DFT results

Compound & Space group & Case & Method & Mean atomic volume [Å³/atom] \\
\hline
tetragonal SiGa & I-4m2, no. 119 & - & DFT (PBEsol) & 16.5 \\
cubic potassium hexabromostannate & Fm-3m, no. 225 & - & MACE-MPA-0 (machine-learned potential) & 35.7 \\
monoclinic Na2LaYO4 & C2/m, no. 12 & uniaxially strained by -1% along [100] & SevenNet-l3i5 (machine-learned potential) & 15.3 \\
LiCr3Fe2O8 & R3m & - & PBE+U & 10.7 \\
rhombohedral Y2Ga2AlN5 & R-3m, no. 166 & - & MACE-MPA-0 (machine-learned potential) & 11.4 \\
hexagonal InPbSi & P6_3/mmc, no. 194 & - & DFT (r2SCAN) & 24.7 \\
tetragonal BaHgAsF & P4/nmm, no. 129 & - & DFT (PBEsol) & 22.8 \\
trigonal Rb4TiPtBr12 & P-3m1, no. 164 & (0001) in-plane biaxial strain of +1.6% & CHGNet 0.3.0+D3(BJ) (machine-learned potential) & 31.1 \\